derived from the RPA on formation and cohesion (on r²SCAN's orbitals) predicts that CaAsP2 (space group P-1) has a negative of the RPA specific enthalpy of formation of 1.457 kJ/g.
derived from the RPA on formation and cohesion (on r²SCAN's orbitals) gives TiVC (space group I-42d) a negative of the RPA specific enthalpy of formation of 1.517 kJ/g.
derived from the RPA on formation and cohesion (on r²SCAN's orbitals) predicts that titanium aluminium carbide 312 MAX phase has a negative of the RPA specific enthalpy of formation of 2.454 kJ/g.
derived from the RPA on formation and cohesion (on r²SCAN's orbitals) gives Cu4 Mn1 Se4 (space group I-42m, no. 121) a negative of the RPA specific enthalpy of formation of 0.449 kJ/g.
derived from the RPA on formation and cohesion (on r²SCAN's orbitals) gives CaLaC (space group R3m) a negative of the RPA specific enthalpy of formation of 0.01 kJ/g.
derived from the RPA on formation and cohesion (on r²SCAN's orbitals) gives Se4 Zr3 (space group Cmmm, no. 65) a negative of the RPA specific enthalpy of formation of 1.669 kJ/g.
derived from the RPA on formation and cohesion (on r²SCAN's orbitals) gives ZrAs2 (space group Pnma) a negative of the RPA specific enthalpy of formation of 1.122 kJ/g.
derived from the RPA on formation and cohesion (on r²SCAN's orbitals) predicts that Al1 C2 Nb3 (space group P6_3/mmc, no. 194) has a negative of the RPA specific enthalpy of formation of 1.150 kJ/g.